compound, space group, case, functional, remark, result
Ge-doped rutile TiO2 (1 Ge replacing Ti in 8 formula units), -, "C2/m film in (001) orientation, strained -2% along both in-plane directions", DFT-PBEsol, not checked against measurements, "lowest Γ-point optical phonon frequency (24-atom cell, no LO-TO splitting) 61 cm-1; highest optic-mode wavenumber at the Brillouin-zone centre (cell of 24 atoms, LO–TO splitting omitted) 833 cm-1"
Co, "Fm-3m, #225", -, DFT-PBEsol, not checked against measurements, "area-normalised bulk conductance in the ballistic limit ([110] direction, 300 K) 1.66 ×10¹⁵ S/m²"